Simulation summary

When tetragonal Ta$_5$Mn$_4$Ni (space group P4/mmm) is calculated with DFT (r2SCAN), the volume is 14.2 Å³ per atom. We ran vdW-DF3-opt2 on hexagonal Zr$_6$PdSe$_2$ (space group P$\bar{6}$2m) (under 15 GPa pressure) and found that its volume is 18.0 Å³ per atom. When Fe6In2SnSb (space group P-6m2) (spins ferromagnetic) is calculated with DFT (r2SCAN), the volume is 17.1 Å³ per atom. We ran DFT (r2SCAN) on NiRhAl2 (space group Imm2) and found that its volume is 13.1 Å³ per atom.